First-principles data

In the lab, RbGaSiO4 (phase not stated) shows a refractive index of 1.576 (at 589 nm). Within r2SCAN shifted to the HSE06 gap, RbGaSiO4 [P31c] is found to have an ordinary index no at 589 nm (E ⊥ c) of 1.60 and a refractive index nc at 589 nm of 1.58.

Co1 O6 Rh1 Sr2 [C2/m] was studied in r2SCAN+U, where its ΔHf equals -1.95 eV per atom.

K1 O5 S2 Ti2 Y2 [P4/mmm] was studied in DFT (r2SCAN), where its K/μ equals 2.62, its longitudinal speed of sound equals 5.69 km/s, its transverse speed of sound equals 2.86 km/s, its average sound speed v_avg equals 3.21 km/s, its Debye temperature equals 371 K and its minimum lattice thermal conductivity equals 0.96 W/(m·K).

InMoO4 [P21/c] was studied in hybrid DFT (HSE06), where its calculated minimum direct band gap equals 1.73 eV.

Fe1 La4 Sb2 Se10 [Pbcm] was studied in r2SCAN+rVV10, where its largest on-site spin moment (sphere-integrated) equals 3.24 μ_B and its energy of the most stable non-altermagnetic spin configuration with respect to the most stable altermagnetic one equals -15 meV per magnetic atom.

Cu1 In12 La4 [Im-3m] was studied in DFT (r2SCAN), where its unscreened plasma energy of the conduction electrons equals 3.70 eV, its lowest plasmon excitation energy equals 11.73 eV, its localised surface plasmon Q factor (−ε1/ε2) for 633 nm light equals 0.86, its fraction of incident sunlight absorbed by an opaque specimen equals 29 %, its VLT (10 nm film) equals 24 % and its mean imaginary part of the interband dielectric function from 800 to 2500 nm equals 58.

Within DFT (r2SCAN), As3 K1 Zn4 [R-3m] is found to have a mean atomic volume of 21.8 Å3/atom.

Within DFT (r2SCAN), HoAu2Si2 [I4/mmm] is found to have a shear modulus of 47.3 GPa, a modulus of elasticity of 127 GPa, a Poisson's coefficient ν of 0.34, a theoretical density of 11.2 g/cm³, a bulk modulus B of 128 GPa and a universal anisotropy factor AU of 0.58.